{"compound": "LaInSnGe", "space_group": "Pmmm", "system": "119Sn Mössbauer resonance", "method": "r2SCAN", "Sn isomer shift relative to CaSnO₃ or SnO₂ [mm/s]": 2.39, "electric quadrupole splitting at the tin nucleus [mm/s]": -1.47, "main component Vzz of the EFG tensor at Sn [×10²¹ V/m²]": 17.2, "ηQ(Sn)": 0.43}
{"compound": "Ba₈ZnSn₂", "space_group": "C2/m", "system": "119Sn Mössbauer resonance", "method": "r2SCAN", "Sn isomer shift relative to CaSnO₃ or SnO₂ [mm/s]": 1.94, "electric quadrupole splitting at the tin nucleus [mm/s]": 0.40, "main component Vzz of the EFG tensor at Sn [×10²¹ V/m²]": -4.39, "ηQ(Sn)": 0.81}
{"compound": "CsRbSnCl4", "space_group": "I4mm", "system": "119Sn Mössbauer spectrum", "method": "r²SCAN+rVV10", "Sn isomer shift relative to CaSnO₃ or SnO₂ [mm/s]": 4.22, "electric quadrupole splitting at the tin nucleus [mm/s]": 0.10, "main component Vzz of the EFG tensor at Sn [×10²¹ V/m²]": -1.18, "ηQ(Sn)": 0.00}
{"compound": "LaNiRh₄Sn₂", "space_group": "R3̄m", "system": "119Sn Mössbauer resonance", "method": "r2SCAN", "Sn isomer shift relative to CaSnO₃ or SnO₂ [mm/s]": 1.48, "electric quadrupole splitting at the tin nucleus [mm/s]": -0.78, "main component Vzz of the EFG tensor at Sn [×10²¹ V/m²]": 9.45, "ηQ(Sn)": 0.00}
{"compound": "Ag4SnBr6", "space_group": "Cm", "system": "119Sn Mössbauer spectrum", "method": "r²SCAN+rVV10", "Sn isomer shift relative to CaSnO₃ or SnO₂ [mm/s]": 4.03, "electric quadrupole splitting at the tin nucleus [mm/s]": -0.45, "main component Vzz of the EFG tensor at Sn [×10²¹ V/m²]": 5.39, "ηQ(Sn)": 0.25}
{"compound": "Nb₄InSnC₂", "space_group": "P6̄m2", "system": "119Sn Mössbauer resonance", "method": "r2SCAN", "Sn isomer shift relative to CaSnO₃ or SnO₂ [mm/s]": 1.94, "electric quadrupole splitting at the tin nucleus [mm/s]": 2.11, "main component Vzz of the EFG tensor at Sn [×10²¹ V/m²]": -25.4, "ηQ(Sn)": 0.00}
{"compound": "TiNi₆Sn", "space_group": "P4/mmm", "system": "119Sn Mössbauer resonance", "method": "r2SCAN", "Sn isomer shift relative to CaSnO₃ or SnO₂ [mm/s]": 1.39, "electric quadrupole splitting at the tin nucleus [mm/s]": -0.15, "main component Vzz of the EFG tensor at Sn [×10²¹ V/m²]": 1.81, "ηQ(Sn)": 0.00}
{"compound": "Ni2FeSnO6", "space_group": "R3", "system": "119Sn Mössbauer spectrum", "method": "r2SCAN", "Sn isomer shift relative to CaSnO₃ or SnO₂ [mm/s]": 0.30, "electric quadrupole splitting at the tin nucleus [mm/s]": -0.39, "main component Vzz of the EFG tensor at Sn [×10²¹ V/m²]": 4.75, "ηQ(Sn)": 0.00}
{"compound": "TlFe₂SnCl₈", "space_group": "P1", "system": "119Sn Mössbauer resonance", "method": "r²SCAN+rVV10", "Sn isomer shift relative to CaSnO₃ or SnO₂ [mm/s]": 3.87, "electric quadrupole splitting at the tin nucleus [mm/s]": 1.13, "main component Vzz of the EFG tensor at Sn [×10²¹ V/m²]": -13.0, "ηQ(Sn)": 0.56}
{"compound": "TiRh₄Zn₂Sn", "space_group": "P4/mmm", "system": "119Sn Mössbauer resonance", "method": "r2SCAN", "Sn isomer shift relative to CaSnO₃ or SnO₂ [mm/s]": 1.26, "electric quadrupole splitting at the tin nucleus [mm/s]": 0.07, "main component Vzz of the EFG tensor at Sn [×10²¹ V/m²]": -0.85, "ηQ(Sn)": 0.00}
{"compound": "Na2LiSnBr6", "space_group": "R3", "system": "119Sn Mössbauer spectrum", "method": "r²SCAN+rVV10", "Sn isomer shift relative to CaSnO₃ or SnO₂ [mm/s]": 2.84, "electric quadrupole splitting at the tin nucleus [mm/s]": -0.01, "main component Vzz of the EFG tensor at Sn [×10²¹ V/m²]": 0.154, "ηQ(Sn)": 0.00}
{"compound": "LiNi₂Sn", "space_group": "Fm3̄m", "system": "119Sn Mössbauer resonance", "method": "r2SCAN", "Sn isomer shift relative to CaSnO₃ or SnO₂ [mm/s]": 1.38, "electric quadrupole splitting at the tin nucleus [mm/s]": 0.00}
{"compound": "Li₃Y₃SnS₈", "space_group": "R3̄m", "system": "119Sn Mössbauer resonance", "method": "r2SCAN", "Sn isomer shift relative to CaSnO₃ or SnO₂ [mm/s]": 1.04, "electric quadrupole splitting at the tin nucleus [mm/s]": 0.11, "main component Vzz of the EFG tensor at Sn [×10²¹ V/m²]": -1.34, "ηQ(Sn)": 0.00}
{"compound": "RhPd5Sn2", "space_group": "Pbam", "system": "119Sn Mössbauer spectrum", "method": "r2SCAN", "Sn isomer shift relative to CaSnO₃ or SnO₂ [mm/s]": 1.64, "electric quadrupole splitting at the tin nucleus [mm/s]": -0.15, "main component Vzz of the EFG tensor at Sn [×10²¹ V/m²]": 1.84, "ηQ(Sn)": 0.11}
{"compound": "Ag₃SnTe₄", "space_group": "I4̄2m", "system": "119Sn Mössbauer resonance", "method": "r²SCAN+rVV10", "Sn isomer shift relative to CaSnO₃ or SnO₂ [mm/s]": 1.99, "electric quadrupole splitting at the tin nucleus [mm/s]": 0.02, "main component Vzz of the EFG tensor at Sn [×10²¹ V/m²]": -0.22, "ηQ(Sn)": 0.00}
{"compound": "In2SnTe4", "space_group": "P-42m", "system": "119Sn Mössbauer spectrum", "method": "r²SCAN+rVV10", "Sn isomer shift relative to CaSnO₃ or SnO₂ [mm/s]": 3.78, "electric quadrupole splitting at the tin nucleus [mm/s]": 0.22, "main component Vzz of the EFG tensor at Sn [×10²¹ V/m²]": -2.67, "ηQ(Sn)": 0.00}